Compound, Space group, System, Theory, Result
CN|Si2Ge3Si1|F at +2.5% strain with 18×10¹² electrons per cm², -, -, "Quantum ESPRESSO (PBE, charged gate)", Stark contribution to the band-gap shift -108 meV; gate bias (V_G) -1.95 V; capacitance-equivalent thickness (CET) 1.75 nm
InRh₂Th₂, "P4/mbm, tetragonal", -, r2SCAN, volume per atom 22.8 Å3/atom
HP1-silicon disulfide, -, -, r2SCAN, magnetization M 0.00 μB/atom
"SnSe containing 10^18.8 Na atoms/cm³, grown at 400 °C and anion richness 1 (0 = anion-poor, 1 = anion-rich)", -, -, HSE (33% exact exchange), thermal ionisation energy of the acceptor 0.00300 eV
"B-type CoSi₂/Si (1/3 Al in plane 1, doping 2 × 10²⁰ cm⁻³)", -, -, PBEsol, interfacial work of separation 3.10 J/m^2; depth of the Fermi energy within the bands of the slab itself 0.00 eV
InNbO₆Zn₂, "R3, rhombohedral", -, r2SCAN+rVV10, volume per atom 11.3 Å3/atom
D022 Ni₃V(001) surface, -, NSP calculation, PBE, γ_surf 2.57 J/m^2
AcGaIrSn₂(112) surface, "P4/nmm, tetragonal", -, RPBE, energy of carbon adsorption with the revised Perdew–Burke–Ernzerhof (RPBE) functional 3.28 eV; RPBE-calculated adsorption energy E_ads for CH₃ 0.76 eV; DFT-RPBE adsorption energy of atomic carbon minus that of CH₃ 2.53 eV
CdCs₃H₅, "I4/mcm, tetragonal", -, r2SCAN+rVV10, magnetization M 0.00 μB/atom
Th2COF2, P-4m2, -, r2SCAN+rVV10, volume per atom 16.1 Å3/atom
zirconium pyroarsenate, "P2₁, monoclinic", -, r2SCAN, calculated density 3.56 g cm⁻³; energy above the convex hull of competing phases 10 meV/atom; cohesive energy of the solid 5.17 eV per atom
As₂SSi₂, "Cc, monoclinic", -, HSE06, calculated electronic band gap 2.05 eV